intermetallic LiHfPtAl (space group F-43m, cubic); DFT (PBEsol); ΔH_f -0.88 eV atom⁻¹
zinc yttrium scandium carbide (ZnY2ScC) (space group P4/mmm, tetragonal); r2SCAN+SOC; ΔH_f -0.46 eV atom⁻¹
HfZrTiS6 (space group Cm); DFT (LDA) (remark: doubtful: it includes the strain energy of another functional's geometry); ΔH_f -1.60 eV atom⁻¹
scandium tantalum niobium germanide (Sc2TaNbGe2) (space group P-4m2, tetragonal); revTPSS; ΔH_f -0.70 eV atom⁻¹